Computed values

According to r2SCAN+U, BaFe4Ti2O11 [C2/c] has an E_f of -2.42 eV per atom.

According to r2SCAN+rVV10, Fr2AuOH [No. 11] has an E_f of -0.92 eV per atom.

At the r2SCAN+rVV10 level, Cs6VP4 [No. 186] shows an E_f of -0.54 eV per atom.

At the r2SCAN level, Zr2Cu5Zn5 [Pmmm] shows an E_f of -0.22 eV per atom.

According to r2SCAN+rVV10, Na5Ce3Se8 [No. 166] has an E_f of -1.72 eV per atom.

According to r2SCAN, Ca2Mg2GeSi [No. 99] has an E_f of -0.56 eV per atom.

At the r2SCAN+rVV10 level, Pu2Ti2O5Te2 [No. 139] shows an E_f of -2.81 eV per atom.

At the r2SCAN level, Sr2CuAu3Ge4 [No. 115] shows an E_f of -0.47 eV per atom.

According to r2SCAN+rVV10, Sr2Ca3Sb4 [No. 14] has an E_f of -1.24 eV per atom.

At the r2SCAN+rVV10 level, KCuSnCl6 [P-31c] shows an E_f of -1.33 eV per atom.

At the r2SCAN+rVV10 level, C14H14CdN4O4 [No. 45] shows an E_f of -0.22 eV per atom.

At the r2SCAN+rVV10 level, CsPbDyI6 [No. 149] shows an E_f of -1.34 eV per atom.

At the r2SCAN level, Sc4O [No. 221] shows an E_f of -1.20 eV per atom.

At the r2SCAN level, Mn2Co4GaAl [P4/mmm] shows an E_f of -0.29 eV per atom.

According to r2SCAN+U, W2O2(PO4)(P2O7) [No. 2] has an E_f of -2.30 eV per atom.

According to r2SCAN, YPd8Al4 [No. 139] has an E_f of -0.84 eV per atom.

At the r2SCAN+rVV10 level, C5H7N3O4 [No. 2] shows an E_f of -0.33 eV per atom.

At the r2SCAN+U level, CsLiPuBr6 [No. 163] shows an E_f of -1.75 eV per atom.

At the r2SCAN+rVV10 level, CsZnAlAs2 [No. 67] shows an E_f of -0.58 eV per atom.

According to r2SCAN+rVV10, TaHTeSe [R3m] has an E_f of -0.66 eV per atom.

At the r2SCAN level, Rb2W3O9(TeO3) [No. 159] shows an E_f of -2.17 eV per atom.

At the r2SCAN+U level, Ca2Fe(BO3)2 [No. 12] shows an E_f of -2.81 eV per atom.

According to r2SCAN, Gd2S3-type Sc2O3 has an E_f of -3.71 eV per atom. As measured, Sc2O3 (Ia-3) has a formation enthalpy of -455.4 kcal/mol (298 K).

According to r2SCAN+U, MnPaReO6 [P-31c] has an E_f of -2.56 eV per atom.

At the r2SCAN+rVV10 level, C7H13NO4 [Pc] shows an E_f of -0.41 eV per atom.

At the r2SCAN level, Y3CoAl3 [No. 12] shows an E_f of -0.40 eV per atom.

At the r2SCAN level, LaSbO [No. 139] shows an E_f of -2.46 eV per atom.

At the r2SCAN level, CoIrPt14 [No. 38] shows an E_f of 0.02 eV per atom.

According to r2SCAN, VBeH [No. 63] has an E_f of -0.25 eV per atom.

According to r2SCAN, K3LaO3 [No. 74] has an E_f of -2.09 eV per atom.

According to r2SCAN, La8RhIn2 [No. 12] has an E_f of -0.43 eV per atom.

At the r2SCAN level, Ba3YRu2O9 [No. 164] shows an E_f of -2.51 eV per atom.